{"formula": "La2S2Te", "sg": "#164", "xc": "DFT-r2SCAN", "enthalpy of formation [eV per atom]": -2.36}
{"formula": "Li4AuNI2", "sg": "Immm", "xc": "DFT-PBEsol", "G_H [GPa]": 15.54, "Hill Young's modulus E_H [GPa]": 40.09, "Poisson's ratio (Voigt–Reuss–Hill average)": 0.290, "longitudinal acoustic velocity (polycrystalline average) [km/s]": 3.252, "S-wave velocity of the polycrystalline material [km/s]": 1.768}
{"formula": "CaNiCuSi2", "sg": "I-4m2", "xc": "SCAN", "volume [Å3/atom]": 15.4}
{"formula": "InB3P2Sb2", "sg": "#35", "xc": "DFT-PBEsol", "mean density of states in a window of roughly ±0.2 eV centred on E_F [states/eV per atom]": 0.417}
{"formula": "PdRb2S2", "sg": "#71", "case": "in the K2PdS2 lattice", "xc": "WC", "calculated E_g^dir [eV]": 1.593}
{"formula": "Sn2YCa", "sg": "#123", "xc": "DFT-PBEsol", "mean density of states in a window of roughly ±0.2 eV centred on E_F [states/eV per atom]": 0.647, "average v_F [10⁵ m/s]": 6.037, "G_H [GPa]": 26.70, "Hill Young's modulus E_H [GPa]": 68.76, "elastic stiffness coefficient c11 [GPa]": 76.53, "elastic stiffness coefficient c12 [GPa]": 34.79}
{"formula": "B19 AuTi", "xc": "optB86b-vdW", "magnetization M [μB per atom]": 0.43}
{"formula": "Mg2CdZnO4", "sg": "P4mm", "xc": "DFT-PBEsol", "lowest ω_opt(Γ) (< 0 if imaginary) [cm^-1]": 91.84, "ε_∞ (isotropic average)": 4.553, "long-wavelength index of refraction (isotropic average)": 2.134, "Δn (n_e − n_o)": -0.096}